Calculations on a Fe atom (in C4FeO4; bonded to 4 C, and to O of the surface) of the adsorbed product of the step Fe(CO)5 → Fe(CO)4* + CO on hydroxylated α-Al₂O₃(0001) surface with 15.3 bridging OH groups per nm² (coverage 0.73 per nm²) with HSE06 ΔSCF on r2SCAN+rVV10 geometries (remark: not checked against measurements; the product may have lower forms; less sure, as electrons probably drifted into a level that the hole pulls down; less sure for a transition metal in a compound) yield a Fe 2p3/2 BE shift from Fe with 5 bonded C neighbors in Fe(CO)₅ vapor of -2.59 eV.